LaZnHfAs3 [P21/m], neutral As-on-Zn antisite defect (As_Zn), pure-element reservoirs, 24-atom supercell by DFT (r2SCAN) -> defect formation enthalpy ΔH_f 2.27 eV
IrCoNiAl3 [Amm2], neutral Al vacancy (next to 6 Al, 2 Co, 2 Ir and 4 Ni), 24-atom cell, from the pure elements by PET-OMat-S (machine-learned potential) -> defect formation enthalpy ΔH_f 2.42 eV
InGa7Te2Se6 [P1], neutral Se-on-Te antisite (next to 1 Ga and 2 In), 32-atom cell, from the pure elements by MS1 (remark: doubtful: it includes the strain energy of another functional's geometry) -> defect formation enthalpy ΔH_f -0.61 eV
InAlSe3 [Cmc21], neutral In-on-Al antisite defect (In_Al), pure-element reservoirs, 30-atom supercell by SevenNet-l3i5+D3(BJ) (machine-learned potential) -> defect formation enthalpy ΔH_f 0.86 eV
YPd6Al [P4/mmm], neutral Y-on-Pd antisite defect (Y_Pd) (next to 8 Pd and 4 Y), pure-element reservoirs, 32-atom supercell by DFT (r2SCAN) -> defect formation enthalpy ΔH_f 0.73 eV
Pt3S2Se2Te2 [P3m1], neutral Se vacancy (site 2 of 2), 36-atom cell, from the pure elements by rev-vdW-DF2 -> defect formation enthalpy ΔH_f 1.92 eV
La5Pb3Se [P63/mcm], neutral C interstitial (C_i), pure-element reservoirs, 36-atom supercell by hybrid DFT (HSE06) (remark: doubtful: it includes the strain energy of another functional's geometry) -> defect formation enthalpy ΔH_f 1.60 eV
Sr3Ag2In9 [C2/m], neutral In-on-Sr antisite defect (In_Sr) (17-fold site), pure-element reservoirs, 28-atom supercell by DFT (LDA) (remark: doubtful: it includes the strain energy of another functional's geometry) -> defect formation enthalpy ΔH_f 2.43 eV
Na4AgI5 [R-3m], neutral vacant I site (Va_I) (site 1 of 3), pure-element reservoirs, 30-atom supercell by hybrid DFT (HSE06) (remark: doubtful: it includes the strain energy of another functional's geometry) -> defect formation enthalpy ΔH_f 3.71 eV
Ti6FeIn2 [P-62m], neutral vacant Ti site (Va_Ti) (13-fold site), pure-element reservoirs, 27-atom supercell by SevenNet-0 (machine-learned potential) -> defect formation enthalpy ΔH_f 1.27 eV
YNi2Ga [P63/mmc], neutral C interstitial (C_i), pure-element reservoirs, 32-atom supercell by DFT (PBEsol) -> defect formation enthalpy ΔH_f 0.85 eV
ordered K1.5Na0.5PO3F [P-3m1], neutral Na-on-K antisite defect (Na_K) (6-fold site), pure-element reservoirs, 42-atom supercell by DFT (LDA) (remark: doubtful: it includes the strain energy of another functional's geometry) -> defect formation enthalpy ΔH_f 0.72 eV
Y7Pt3 [P63mc], neutral C interstitial (C_i), supercell of 40 atoms, under platinum-rich conditions by hybrid DFT (HSE06) (remark: doubtful: it includes the strain energy of another functional's geometry) -> defect formation enthalpy ΔH_f -0.57 eV
CsKMg2Sb2 [P4mm], neutral Cs interstitial, 24-atom cell, from the pure elements by hybrid DFT (HSE06) (remark: doubtful: it includes the strain energy of another functional's geometry) -> defect formation enthalpy ΔH_f 2.47 eV
ZrSnS3Se [Cm], neutral Se-on-S antisite defect (Se_S) (site 1 of 3), pure-element reservoirs, 36-atom supercell by PET-OMAD-S+D3(BJ) (machine-learned potential) -> defect formation enthalpy ΔH_f 0.39 eV
Zr3TiMoC5 [Cm], neutral Ti-on-Zr antisite (site 3 of 3), 30-atom cell, from the pure elements by hybrid DFT (HSE06) (remark: doubtful: it includes the strain energy of another functional's geometry) -> defect formation enthalpy ΔH_f 0.00 eV
LaNiGeN [P4/nmm], neutral Ni-on-Ge antisite defect (Ni_Ge), pure-element reservoirs, 32-atom supercell by DFT (PBEsol) -> defect formation enthalpy ΔH_f 1.58 eV
NiAl8 [I4/mmm], neutral Al vacancy (next to 10 Al and 2 Ni), 27-atom cell, Ni-rich by DFT (PBEsol) (remark: doubtful) -> defect formation enthalpy ΔH_f 0.57 eV
Sr3Ga3Al2 [P21/m], neutral vacant Sr site (Va_Sr) (15-fold site), pure-element reservoirs, 32-atom supercell by hybrid DFT (HSE06) (remark: doubtful: it includes the strain energy of another functional's geometry) -> defect formation enthalpy ΔH_f 2.12 eV
ordered In2.5Al0.5N2As [P3m1], neutral vacant N site (Va_N) (site 1 of 4), pure-element reservoirs, 36-atom supercell by DFT (PBEsol) -> defect formation enthalpy ΔH_f 0.52 eV
SnGe11 [Pm], neutral vacant Ge site (Va_Ge) (site 11 of 11), supercell of 24 atoms, under tin-rich conditions by DFT (PBEsol) -> defect formation enthalpy ΔH_f 2.27 eV
Hf2TaS4Se2 [P3m1], neutral Ta-on-Hf antisite defect (Ta_Hf) (next to 6 S), pure-element reservoirs, 36-atom supercell by PET-OMAD-S (machine-learned potential) (remark: doubtful: it includes the strain energy of another functional's geometry) -> defect formation enthalpy ΔH_f 1.89 eV
AlBN2 [P-4m2], neutral vacant N site (Va_N) (next to 2 Al and 2 B), pure-element reservoirs, 32-atom supercell by MACE-MPA-0 (machine-learned potential) -> defect formation enthalpy ΔH_f 4.35 eV
Sr2AlGeAs [P-1], neutral vacant Sr site (Va_Sr) (8-fold site), pure-element reservoirs, 30-atom supercell by r2SCAN+D3(BJ)-ATM (remark: doubtful: it includes the strain energy of another functional's geometry) -> defect formation enthalpy ΔH_f 3.90 eV
W2Pt3Pd [Pmm2], neutral vacant W site (Va_W) (next to 4 Pd, 6 Pt and 2 W), pure-element reservoirs, 36-atom supercell by DFT (PBEsol) -> defect formation enthalpy ΔH_f 2.40 eV
Cd3Hg5Te8 [Cm], neutral H interstitial, 32-atom cell, from the pure elements by DFT (PBEsol) -> defect formation enthalpy ΔH_f 1.21 eV
In2Ga2Al3N7 [R3m], neutral vacant Al site (Va_Al) (site 1 of 3), pure-element reservoirs, 42-atom supercell by PET-OMat-S (machine-learned potential) -> defect formation enthalpy ΔH_f 8.38 eV
Ag3Cu4 [P1], neutral vacant Ag site (Va_Ag) (next to 5 Ag and 7 Cu), supercell of 35 atoms, under copper-rich conditions by hybrid DFT (HSE06) (remark: doubtful: it includes the strain energy of another functional's geometry) -> defect formation enthalpy ΔH_f 1.03 eV
Y2CuZnAs2O2 [P-4m2], neutral Cu-on-Y antisite defect (Cu_Y), pure-element reservoirs, 32-atom supercell by hybrid DFT (HSE06) (remark: doubtful: it includes the strain energy of another functional's geometry) -> defect formation enthalpy ΔH_f 8.28 eV
Ga2Al2N3P [Cmm2], neutral P-on-N antisite defect (P_N) (site 2 of 2), pure-element reservoirs, 32-atom supercell by BEEF-vdW (remark: doubtful: it includes the strain energy of another functional's geometry) -> defect formation enthalpy ΔH_f 1.58 eV
YCoSb2 [P4/nmm], neutral vacant Y site (Va_Y), pure-element reservoirs, 32-atom supercell by DFT (PBEsol) (remark: doubtful) -> defect formation enthalpy ΔH_f 3.68 eV
Pt2Ni6Ge3Si5 [Pm], neutral Ni vacancy (site 5 of 6), 32-atom cell, from the pure elements by DFT (r2SCAN) -> defect formation enthalpy ΔH_f 1.65 eV